Computed values

A Si atom (bonded to H and 3 C) of intact adsorbed SiHMe3 on fluorinated (-111) face of monoclinic-phase HfO2 carrying 18.3 fluorine atoms per square nanometer (areal coverage of 0.76 per square nanometer) was studied in r²SCAN on r²SCAN+rVV10 geometries (remark: the surface is metastable, as it has a lower form; a bond of the surface opens), where its Bader charge of Si (ground state) equals 2.75 e, its Bader charge of Si (with the core hole, counting its charge) equals 1.78 e and its adsorbate's gain of Bader electrons with the core hole (which overstates the charge transfer) equals 0.12.